DFT results

| Formula | Symmetry | Case | Functional | Result |
|---|---|---|---|---|
| LaYTa2O8 | P2 | +2% biaxial strain in the (010) plane | PBE0@PBE | theoretical minimum direct energy gap 6.811 eV |
| Sc2GeSiO7 | Cm | biaxial ε∥ = -0.8%, (001) plane | rigid-ion Morse (force field) | strain energy 1.024 meV per atom; direction-averaged in-plane stress σip (positive for tension) -1.708 GPa |